Computed values

Within r2SCAN's bands fitted to HSE06's (with spin-orbit coupling), Au3InO6 (C2/m) (temperature: 900, bands: hse06, doping: 19) is found to have a band gap E_g used in the calculation (HSE06 including spin–orbit interaction, overlap counted as negative) of 2.54 eV.